First-principles data

Task: estimate the HISS result for O interstitial defect in amorphous InGaZnO4 (at a site where it rests at charge 0 as a peroxide ion, with O bonded to Ga at 2.04 Å, Zn at 2.16 Å, In at 2.27 Å, and O bonded to Ga at 2.06 Å, Ga at 2.15 Å, In at 2.42 Å) (remark: a learned potential made the glass; not checked against measurements, and a related check on crystals missed; one site in one model).
Answer: charge-state transition level (0/2−) under the CBM 1.31 eV and charge-state transition level (0/2−) referenced to the VBM 2.18 eV

Task: estimate the r2SCAN+rVV10 result for the band of the Si-H stretch of SiH3 bonded to O (2 modes per cell) at the reacting site after the step Hf-O-H* + SiH3(NiPr2) → Hf-O-SiH3* + HNiPr2 (earlier: HfCl4 binds at O-H and loses Cl as HCl, then H2O replaces the grafted group's Cl with OH, releasing HCl (three times)) on SiO2(101) (α-cristobalite, 4.9 single silanols/nm²) (lateral cell size 1.6 nm²) (remark: such values missed their lab check in r2SCAN+rVV10; the product may have lower forms).
Answer: lowest harmonic frequency in the band 2218 1/cm and highest harmonic normal-mode frequency within the band 2224 1/cm